First-principles data

Formula & Space group & Case & Functional & Result \\
\hline
(110)-oriented tetragonal Rh$_{8}$In surface & I4/mmm, no. 139 & 11.5 Å slab & MVS & density of states N(E) averaged over approximately E$_{F}$ ± 0.2 eV 1.679 states/eV per atom \\
CsRb2Ag3As2 & R-3m & - & HSE06 & shear modulus (VRH average) 9.50 GPa; E$_{Hill}$ 24.77 GPa; elastic modulus C$_{11}$ 31.56 GPa; elastic modulus C$_{12}$ 9.34 GPa; elastic modulus C$_{13}$ 17.85 GPa; elastic modulus C$_{33}$ 43.98 GPa \\
(100)-oriented monoclinic LuHOSe surface & P2$_{1}$/m, no. 11 & 5.1 Å slab & HSE06 & z$_{max}$ − z$_{min}$ of the slab's atomic positions 3.647 Å; minimum interatomic distance 0.968 Å \\
orthorhombic GaAl$_{2}$As$_{2}$Sb & Imm2, no. 44 & - & HSE12s & calculated band gap 1.6 eV \\